At the HSE06 ΔSCF on r2SCAN+rVV10 geometries level, a C atom (in C2H3O2; bonded to 2 O and C, and to La of the surface) of reacted acetic acid (split into C2H3O2 (on La) and H (on O)) on bare h-La₂O₃(0001) (surface concentration Γ = 0.83 nm⁻²) (remark: its lab check passed, but had no case like this; other products may be lower; a little less sure, as it converged slowly) shows a BE(C 1s) relative to E_vac of the surface prior to adsorption (single-line experimental calibration) of 293.48 eV.
At the RPBE ΔSCF on r2SCAN+rVV10 geometries level, a surface Ru atom (bonded to 9 Ru, and to C of the adsorbate; 1.2 Å below the adsorbate-free surface's top heavy atom) beside intact adsorbed HfCp2Me2 on (2×2)-O/Ru(0001) (0.25 ML, hcp hollow) (surface concentration Γ = 0.99 nm⁻²) (remark: its lab check passed, but had no case like this; at best metastable, as a reacted form is lower) shows a Ru 3d5/2 core-level binding energy (CLBE, Fermi-level reference, aligned to one measured peak) of 279.70 eV and a binding energy offset of the ruthenium 3d5/2 photoemission peak from the substrate's own peak of -0.29 eV.